Simulation summary

Q: What does PBE0-D3(BJ) give for the gas-phase reaction ReO3Br → ReO3 + Br?
A: The Re-Br bond distance to the departing ligand in the reactant complex is 2.369 Å, the total Mayer-Wiberg bond order to the leaving ligand is 0.85, the relaxed stretching force constant of the bond being broken is 273 N/m, the Q_Bader(L), L = leaving ligand, reactant geometry is -0.35 e and the De (frozen fragment geometries) is 379 kJ/mol.